[r²SCAN] MgB2C2(100) surface (space group Pnnm): surface energy per unit area = 1.5 J/m2
[LDA] Y12Fe5Pb(001) surface (space group Immm): surface energy per unit area = 1.3 J/m2
[r²SCAN] MoSi(211) surface (space group P213): surface energy per unit area = 2.5 J/m2
[r²SCAN] FeCoP(001) surface (space group Pnma): surface energy per unit area = 2.0 J/m2
[r2SCAN+U] MnO(213) surface (space group I-4m2) (remark: may be polar): surface energy per unit area = 1.3 J/m2
[r²SCAN] LiLa3HfTiO9 (space group P1), (-111) surface: surface energy per unit area = 1.2 J/m2
[r2SCAN+rVV10] BiRu3O9 (space group P3c1), (10-12) surface (remark: may be polar): surface energy per unit area = 0.9 J/m2
[r²SCAN] CrRuP(101) surface (space group Pnma): surface energy per unit area = 1.9 J/m2
[r2SCAN+rVV10] LaTh2Sb3Te(20-1) surface (space group Cc) (remark: may be polar): surface energy per unit area = 1.0 J/m2
[r²SCAN] chalcopyrite ZnGeAs2(211) surface: surface energy per unit area = 0.8 J/m2
[r²SCAN] ScNi4Si2 (space group P42/mnm), (221) surface, no spin: surface energy per unit area = 2.0 J/m2
[r²SCAN] CuFeSe2 (space group I-42d), (112) surface (remark: may be polar): surface energy per unit area = 0.5 J/m2